Computed values

Pd5Ru (C2/m, #12)
functional: MACE-MPA-0 (machine-learned potential)
volume: 15.1 Å³/atom

Fe5Si (P-3m1), +1% biaxial strain in the (0001) plane, other dimensions held
functional: DFT (LDA)
density of states within about 0.2 eV of the Fermi level: 0.984 states/eV per atom
spin polarisation near the Fermi level: 3.73 %
largest spin moment on one atom: 2.291 μB

Br3Cd3Sb (Pm, #6)
functional: DFT (PBEsol)
lowest optical phonon at the zone centre (negative if imaginary): 20.55 cm⁻¹

Mo2N2SiTi (P4mm, #99)
functional: TM
density of states within about 0.2 eV of the Fermi level: 0.895 states/eV per atom

Al6Co5Pt (Cmmm, #65)
functional: SCAN+rVV10
magnetic moment: 0.22 μB/atom

TaW2Mo8 (C2/m)
functional: SevenNet-l3i5 (machine-learned potential)
lowest optical phonon at the zone centre (negative if imaginary): 95.84 cm⁻¹

CoNi3Si4Y2 (P-4m2, #115), +1.5% (100) biaxial strain, out-of-plane dimension fixed
functional: DFT (r2SCAN)
magnetic moment: 0.09 μB/atom

C7Si9 (R3m, #160), at 2 gigapascals
functional: vdW-DF2
remark: doubtful
density of states within about 0.4 eV of the Fermi level: 0.220 states/eV per atom

GeS6Sn2 (R-3, #148), at 2 gigapascals
functional: r2SCAN+rVV10
lattice constant a: 6.162 Å
lattice constant c: 17.02 Å
density: 4.473 g/cm³
mean distance to the nearest neighbour: 2.447 Å
shortest distance from Ge to its first shell of neighbours: 2.418 Å
longest distance from Ge to its first shell of neighbours: 2.418 Å

Hf2La2O7 (P21, #4)
functional: DFT (r2SCAN)
remark: doubtful: two programs disagree under PBEsol
formation energy: -3.81 eV/atom

AgInP2SeS5 (P1)
functional: rev-vdW-DF2
remark: doubtful
hole mass (harmonic mean over directions): 0.985 m_e

CaCuGa2Pd (I-4m2, #119), at 7.5 gigapascals
functional: DFT (r2SCAN)
lattice constant a: 4.036 Å
lattice constant c: 10.38 Å
density: 6.865 g/cm³
mean distance to the nearest neighbour: 2.570 Å
shortest distance from Pd to its first shell of neighbours: 2.435 Å
longest distance from Pd to its first shell of neighbours: 2.435 Å

HgTe3Zn2 (Imm2, #44)
functional: AM05
remark: without LO-TO splitting
highest zone-center phonon: 180 cm-1

Cs4LiO2RbSe (P4/mmm, #123)
functional: SevenNet-l3i5 (machine-learned potential)
volume: 36.2 Å³/atom

Fe3In4 (C2/m, #12)
functional: DFT (PBEsol)
density of states within about 0.4 eV of the Fermi level: 0.831 states/eV per atom
largest spin moment on one atom: 2.135 μB

Ga6Np (P4/mmm, #123)
functional: DFT (r2SCAN)
density of states within about 0.4 eV of the Fermi level: 0.632 states/eV per atom
largest spin moment on one atom: 4.667 μB